Computed values

Calculations on bismuth diselenide (C2/m) (lattice fixed to that of BiS2) with r2SCAN+D3(BJ) yield a calculated E_g of 0.50 eV.
With DFT-PBE, we obtain for Mo5HfN6 (C2/m) a calculated E_g of 0.00 eV.
With DFT-PBE, we obtain for CoCuSbP (P3m1) a calculated E_g of 0.00 eV.
Calculations on Pb2InNbO6 (Amm2) (+1% biaxial strain in the (100) plane) with hybrid DFT (HSE06) yield a calculated E_g of 3.87 eV.